First-principles data

HSE run on CaBiVO5 [P-1] finished: calculated minimum direct energy gap = 4.07 eV, bandgap calculated with spin–orbit coupling (SOC) = 3.90 eV, calculated direct gap E_g,dir with spin-orbit coupling included = 3.94 eV
r²SCAN run on hexagonal Fe3VSc2 [P63/mmc] finished: mean Bader charge on scandium atoms = 1.41 e, mean Bader charge on vanadium atoms = 0.18 e, mean Bader charge on iron atoms = -1.00 e
HSE run on tetragonal MgPb2Cl6 [P42/mnm] finished: calculated minimum direct energy gap = 4.60 eV, bandgap calculated with spin–orbit coupling (SOC) = 3.88 eV, calculated direct gap E_g,dir with spin-orbit coupling included = 3.93 eV
r2SCAN+rVV10 shifted to the HSE06 gap run on orthorhombic C2H9GeNO [Pnma] finished: refractive index in the long-wavelength limit = 1.61, electronic contribution to the dielectric constant = 2.58, real refractive index (589 nm) = 1.63, long-wavelength birefringence = 0.054, birefringence Δn at 589 nm = 0.057, ν_d = 48
r2SCAN+rVV10 run on BiOAt [P4/nmm] finished: electron DOS effective mass = 0.47 m_0, effective DOS N_c (T = 300 K) = 8.1e+18 per cm³, energy separation to the next conduction band = 0.50 eV, hole mass = 0.53 m_0, valence-band density-of-states effective mass = 3.0 m_0, effective density of states in the valence band at 300 K = 1.3e+20 per cm³
r2SCAN+rVV10 run on triclinic UTeCl9 [P-1] finished: principal EFG component V_zz at the Te site = -26.8 ×10²¹ V/m², quadrupole asymmetry parameter for tellurium = 0.04
r²SCAN run on monoclinic Au2Sr3P4 [C2/m] finished: mean Bader charge on strontium atoms = 1.43 e, mean Bader charge on gold atoms = -0.66 e, mean Bader charge on phosphorus atoms = -0.74 e
r2SCAN shifted to the HSE06 gap run on monoclinic ZnCu2SiTeSe3 [Cm] finished: refractive index in the long-wavelength limit = 2.85, electronic contribution to the dielectric constant = 8.14, real refractive index (589 nm) = 3.23, long-wavelength birefringence = 0.123, birefringence Δn at 589 nm = 0.236, threshold energy for direct absorption of 1 per micrometer = 1.48 eV